{"compound": "palladium monosilicide", "space_group": "Pnma", "system": "rearranged defect that replaces one Si with N", "method": "LAK + defect scattering theory", "remark": "not checked against measurements; less reliable, as a host atom has left its site; may depend on the cell's size", "isotropic average of the dilute-limit defect resistivity per at.% [μΩ cm per at.%]": 47.6}
{"compound": "Al2Lu", "space_group": "Fd-3m", "system": "oxygen–vacancy complex (O_i–V_Lu)", "method": "RPBE + defect scattering theory", "remark": "not checked against measurements", "specific residual resistivity (dilute limit) [μΩ cm per at.%]": 39.4}
{"compound": "triniobium aluminide", "space_group": "Pm-3n", "system": "C_Nb-derived rearranged defect", "method": "LAK + defect scattering theory", "remark": "not checked against measurements; the lattice has imaginary phonons in one or more functionals; may not be converged with the cell's size; a host atom left its site as it relaxed; may depend on the cell's size", "specific residual resistivity (dilute limit) [μΩ cm per at.%]": 64.6}
{"compound": "Pt2Al3", "space_group": "P-3m1", "system": "C at a vacancy of Pt near Pt on Al's site, replacing one 2d Al atom", "method": "RPBE + defect scattering theory", "remark": "not checked against measurements; less reliable, as a host atom has left its site", "isotropic average of the dilute-limit defect resistivity per at.% [μΩ cm per at.%]": 57.4}
{"compound": "Al8Mo3", "space_group": "C2/m", "system": "carbon–vacancy complex (C_i–V_Mo), vacancy on the 4i Mo site, in a hole beside the vacant site, cell with β = 101°", "method": "RPBE + defect scattering theory", "remark": "not checked against measurements; only the initial slope, as a whole at.% may add far less; may not be converged with the cell's size", "isotropic average of the dilute-limit defect resistivity per at.% [μΩ cm per at.%]": 11900}
{"compound": "AuAl", "space_group": "P21/m", "system": "interstitial N next to a vacancy of Al, vacancy on the 2e Al site whose nearest neighbor is Au at 2.59 Å, in a hole beside the vacant site, cell with β = 92°", "method": "RPBE + defect scattering theory", "remark": "not checked against measurements; only metastable, as the same atoms are lower as a pair", "isotropic average of the dilute-limit defect resistivity per at.% [μΩ cm per at.%]": 32.5}
{"compound": "nickel monoaluminide", "space_group": "Pm-3m", "system": "O at a vacancy of Ni near Ni on Al's site", "method": "LAK + defect scattering theory", "remark": "not checked against measurements", "specific residual resistivity (dilute limit) [μΩ cm per at.%]": 16.3}
{"compound": "Ni5Al3", "space_group": "Cmmm", "system": "nitrogen–vacancy complex (N_i–V_Ni), vacancy on the 2a Ni site, with the a axis shorter than b", "method": "LAK + defect scattering theory", "remark": "not checked against measurements", "isotropic average of the dilute-limit defect resistivity per at.% [μΩ cm per at.%]": 41.7}
{"compound": "copper dialuminide", "space_group": "I4/mcm", "system": "hydrogen–vacancy complex (H_i–V_Al)", "method": "LAK + defect scattering theory", "remark": "not checked against measurements", "isotropic average of the dilute-limit defect resistivity per at.% [μΩ cm per at.%]": 8.59}
{"compound": "platinum dialuminide", "space_group": "Fm-3m", "system": "single additional Cl atom, having taken the site of one Pt, which it pushed off", "method": "LAK + defect scattering theory", "remark": "not checked against measurements; less reliable, as a host atom has left its site", "specific residual resistivity (dilute limit) [μΩ cm per at.%]": 17.7}
{"compound": "trinickel silicide", "space_group": "Pm-3m", "system": "carbon–vacancy complex (C_i–V_Ni)", "method": "RPBE + defect scattering theory", "remark": "not checked against measurements; may not be converged with the cell's size", "specific residual resistivity (dilute limit) [μΩ cm per at.%]": 57.9}
{"compound": "scandium trialuminide", "space_group": "Pm-3m", "system": "fluorine–vacancy complex (F_i–V_Sc)", "method": "PBEsol + defect scattering theory", "remark": "not checked against measurements", "specific residual resistivity (dilute limit) [μΩ cm per at.%]": 22.3}
{"compound": "Ta2Si", "space_group": "I4/mcm", "system": "interstitial N next to a vacancy of Ta", "method": "RPBE + defect scattering theory", "remark": "not checked against measurements; spin-orbit coupling would change it", "isotropic average of the dilute-limit defect resistivity per at.% [μΩ cm per at.%]": 70.7}
{"compound": "Ni2Al3", "space_group": "P-3m1", "system": "fluorine interstitial, having pushed one Ni off its site", "method": "RPBE + defect scattering theory", "remark": "not checked against measurements; less reliable, as a host atom has left its site", "isotropic average of the dilute-limit defect resistivity per at.% [μΩ cm per at.%]": 28.3}
{"compound": "ruthenium aluminide", "space_group": "Pm-3m", "system": "Ar on Ru's site near Ru on Al's site", "method": "PBEsol + defect scattering theory", "remark": "not checked against measurements; it's magnetic in only some functionals", "specific residual resistivity (dilute limit) [μΩ cm per at.%]": 17.0}
{"compound": "Al3Lu", "space_group": "Pm-3m", "system": "oxygen–vacancy complex (O_i–V_Lu)", "method": "LAK + defect scattering theory", "remark": "not checked against measurements", "specific residual resistivity (dilute limit) [μΩ cm per at.%]": 23.7}
{"compound": "Zr4Al3", "space_group": "P6/mmm", "system": "oxygen–vacancy complex (O_i–V_Al)", "method": "PBEsol + defect scattering theory", "remark": "not checked against measurements", "isotropic average of the dilute-limit defect resistivity per at.% [μΩ cm per at.%]": 32.3}
{"compound": "purple plague", "space_group": "Fm-3m", "system": "oxygen–vacancy complex (O_i–V_Al)", "method": "LAK + defect scattering theory", "remark": "not checked against measurements; a host atom left its site as it relaxed; spin-orbit coupling would change it; only metastable, as the same atoms are lower as a pair", "specific residual resistivity (dilute limit) [μΩ cm per at.%]": 18.1}
{"compound": "pentatitanium trisilicide", "space_group": "P6_3/mcm", "system": "nitrogen–vacancy complex (N_i–V_Ti), vacancy on the 6g Ti site, in a hole beside the vacant site", "method": "r²SCAN + defect scattering theory", "remark": "not checked against measurements; only the initial slope, as a whole at.% may add far less; probably only metastable against splitting into two defects", "isotropic average of the dilute-limit defect resistivity per at.% [μΩ cm per at.%]": 87.2, "specific residual resistivity along the a axis (dilute limit) [μΩ cm per at.%]": 109, "c-axis residual resistivity per atomic percent in the dilute limit [μΩ cm per at.%]": 43.0}